Q: What does r2SCAN meta-GGA give for Ti3Nb2CN4 [R-3m, #166]?
A: The G-modulus is 190 GPa and the Young's modulus (Y) is 471 GPa.

Q: What does r2SCAN meta-GGA give for Al4GeO8 [P42/nnm, #134]?
A: The D_calc is 4.26 g/cm^3, the energy relative to competing phases is 25 meV per atom and the atomization energy per atom is 6.10 eV per atom.
Measurements on Al4GeO8 (phase not stated) find a density of 3.63 g/cm³.

Task: estimate the HSE06, on the structure from r2SCAN+rVV10 result for IrSiS [P21/c, #14].
Answer: ion-clamped dielectric constant from the HSE06 hybrid functional 11.90

Task: estimate the r2SCAN+U+rVV10 with independent particles and r2SCAN+U+rVV10's gap result for CaCuO2 [Cmcm].
Answer: IPA optical dielectric constant 5.35

Q: What does r2SCAN meta-GGA give for La2Ti5O13 [Pba2, #32]?
A: The ΔEf is -3.40 eV per atom.

Task: estimate the r2SCAN meta-GGA result for Mg3Hf5N8 [R-3m, #166].
Answer: spectral width of the transparent region above the lowest plasmon frequency 1.27 eV, width of the photon-energy range with indefinite permittivity 0.00 eV, CIELAB chroma C*ab 31, lightness index L* 30, colour coordinate a* 19 and CIELAB yellow-blue coordinate b* -25

Task: estimate the r2SCAN meta-GGA result for ordered Hf0.5Zr0.5 [P-6m2, #187].
Answer: V/N 22.9 Å³/atom

Q: What does r2SCANh give for Cu4TiTeSe3 [R3m, #160]?
A: The theoretical Eg^dir is 0.78 eV, the D_calc is 5.95 g/cm^3 and the energy relative to competing phases is 16 meV per atom.

Task: estimate the r2SCAN+U result for chromatite (calcium chromate).
Answer: net magnetization 0.00 μ_B/atom

Q: What does r2SCANh give for calcium titanium oxide [R-3c, #167]?
A: The net magnetization is 0.00 μ_B/atom.

Q: What does r2SCAN meta-GGA give for HoS2 [P-1, #2]?
A: The D_calc is 5.50 g/cm^3 and the energy relative to competing phases is 14 meV per atom.

Task: estimate the r2SCAN+U result for NiCrO3 [P-1].
Answer: bulk elastic modulus 204 GPa